According to revTPSS, the (100) surface of Pb5S4Se (C2/m) (12.3 Å film) has an electron affinity of 3.75 eV.
Measurements on SiO2 (amorphous) find an electron affinity of 0.9 eV (298 K). At the DFT-PBE level, the (100) surface of alpha-cristobalite SiO2 (P43212) (10.2 Å film) shows an electron affinity of 4.87 eV.
At the DFT-PBE level, the (100) surface plane of orthorhombic Li₂AgAlN₂ (#31) (d_slab = 4.8 Å) (remark: doubtful: the cells may differ in a second way, such as a distortion that only some of them made, so their differences needn't come from the stated change) shows an electron affinity of 2.88 eV.
At the optB88-vdW level, the (0001) surface plane of alpha-quartz germanium dioxide (#154) (d_slab = 9.5 Å) shows an electron affinity of 5.06 eV.
At the DFT (r2SCAN) level, the (100) surface plane of tetragonal ordered In₀.₂Ga₀.₈As (#82) (d_slab = 9.1 Å) shows an electron affinity of 4.13 eV.
At the HSEsol level, a nanosheet of monoclinic ordered W₀.₅Mo₀.₅Te₂ (#8) (layer count 1) shows an electron affinity of 3.74 eV.
According to r2SCAN+D3(BJ)-ATM, a sheet of Tl2O has an electron affinity of 3.75 eV.
According to hybrid DFT (HSE06), the (100) surface plane of Ruddlesden–Popper cesium tetrachlorocadmate (d_slab = 5.4 Å) has an electron affinity of 2.14 eV.
When MgO (rocksalt, Fm-3m) is measured, the electron affinity is 0.85 eV (300 K). At the PBE+D4 level, the (001) surface plane of rocksalt magnesium oxide (d_slab = 4.3 Å) shows an electron affinity of 1.83 eV.
According to revPBE+D3(BJ), a neutral Se-on-Te antisite defect in a sheet of Bi₂Se₂Te (supercell size: 35 atoms) has an electron affinity of 4.82 eV.
According to PBE+D3(BJ), the (001) surface plane of α-germanium (5.7 Å layer with hydrogen surface passivation) has an electron affinity of 3.28 eV.
According to DFT-PBE, the (11-20) surface of GaAlN2 (P3m1) (7.9 Å film) has an electron affinity of 3.66 eV.